DFT results

formula	system	theory	remark	segregation energy E_seg relative to the slab centre (negative = favourable) [eV per Al]
a free-standing (-111) film of 6 cation layers cut from monoclinic (P21/c) HfO2	bare, doped with 1 Al for Hf and 1 interstitial H per 44 Å² cell, dopants in the outermost cation layer	r2SCAN on r2SCAN+rVV10 geometries	the same calculation in r2SCAN+rVV10 missed its lab check	-1.318